At the harmonic transition-state theory on rev-vdW-DF2 level, the reaction SiH3CH3* → CH3* + SiH3* on Si-terminated tetragonal MoSi2(112) precovered with 4.0 PF3 per nm² (1.24 nm² cell) (remark: this method missed its lab check on clean surfaces' barriers; the layer has a lower arrangement that the search missed; counts from the reactant's rearranged layer; the top may be too high, as its layer is in a higher form than the reactant's; the search may have missed a lower arrangement of the layer; only an estimate, as no saddle converged) shows a log10 of the unblocked reaction probability per gas-surface encounter at 300 °C (no blocking by the layer) of -17.9. According to optB88-vdW//rev-vdW-DF2, CNH2* dissociation into NH2* and C* on the Si/Ti-terminated Ti5Si3(0001) surface (remark: not checked against measurements; the program warned about an electronic state; an adsorbed atom has sunk below the surface) has a reaction energy with each species adsorbed separately of -3.23 eV.